{"formula": "CrCmO4Cl", "sg": "C2/m", "xc": "DFT-r2SCAN", "average electron effective mass [m₀]": 3.10}